Computed values

When a (110) slab of MoRh (P4/mmm, tetragonal) (5.8 Å film) is calculated with DFT (r2SCAN), the mean distance to the nearest neighbour is 2.670 Å, the distance between the film's outermost nuclei is 3.704 Å and the shortest distance between two atoms is 2.666 Å.

We ran hybrid DFT (HSE06) on Cd on the Pd site in delta-Al₃Pd₂ (P3̄m1, trigonal) (1 in 18) and found that its density of states within about 0.4 eV of the Fermi level is 0.196 states/eV per atom.

When the neutral Li vacancy in a sheet of H₂LiN (48-atom cell, from the pure elements) is calculated with MACE-MPA-0+D3(BJ) (machine-learned potential), the formation energy is 1.70 eV.

We ran DFT (PBEsol) on a (010) slab of C₂TaZr (Pmmn, orthorhombic) (9.1 Å film) and found that its surface energy is 1.67 J/m².

We ran DFT (PBEsol) on Mn substituting for In in TlSe-type InGaTe2 (I4/mcm) (1 in 8) (remark: doubtful: the cell's symmetry or starting geometry may have kept it from a lower structure) and found that its substitution energy is 1.91 eV.

We ran DFT-LDA on BPt₃ (P6₃22, hexagonal) and found that its density of states within about 0.4 eV of the Fermi level is 0.405 states/eV per atom.

When a (010) slab of HfSc₅Zn₆ (Cmmm, orthorhombic) (7.0 Å film) is calculated with WC (remark: doubtful: it includes the strain energy of another functional's geometry), the surface energy is 1.69 J/m².

We ran PET-OMAD-S (machine-learned potential) on Sb on the Ge site (site 2 of 3) in Ge₃Nb₂Si₅W₂ (Pmm2, orthorhombic) (1 in 6) and found that its substitution energy is 1.02 eV.

We ran DFT (PBEsol) on a (010) slab of C₃Mo₂W₄ (Cm, monoclinic) (18.0 Å film) and found that its work function is 4.59 eV.

We ran DFT (r2SCAN) on GeNi₂Si₅Zr₆ (P1, triclinic) (far pair) (remark: doubtful: the reference from which the result counts may be unsound) and found that its interaction energy of the pair (negative for attraction) is -0.003 eV.

We ran hybrid DFT (HSE06) on CaNi₄Si₄Y (Cmmm, orthorhombic) and found that its density of states within about 0.4 eV of the Fermi level is 0.422 states/eV per atom.

We ran optPBE-vdW on a (110) film of Ru2CoCuAl4 (about 8 Å thick, with Ir for the outermost Al) and found that its density of states within about 0.2 eV of the Fermi level is 0.871 states/eV per atom, its spin polarisation near the Fermi level is -14.57 % and its largest spin moment on one atom is 1.176 μB.

When Al substituting for Ti in TiS (P-6m2) (1 in 18) is calculated with DFT (r2SCAN), the lattice constant a is 3.265 Å, the lattice constant c is 3.220 Å, the mean distance from the doped site to its 6 nearest neighbours is 2.493 Å and the change in volume per atom is 0.230 %.

When neutral interstitial S in MgS₄SnTl₂ (I4̄2m, tetragonal) (32-atom cell, from the pure elements) is calculated with DFT-LDA (remark: doubtful: it includes the strain energy of another functional's geometry), the formation energy is 0.34 eV.

We ran PBEsol+DMFT on Mg on the Mn site in Mn₂Si₂Tb (I4/mmm, tetragonal) (1 in 10) (remark: not the ground state) and found that its largest lasting moment of a d shell in the paramagnet is 2.027 μB and its largest instantaneous moment of a d shell is 2.651 μB.

We ran HSE06+D3 on a sheet of Bi2S2Te (R-3m) (2 layers) and found that its cleavage energy is 0.23 J/m².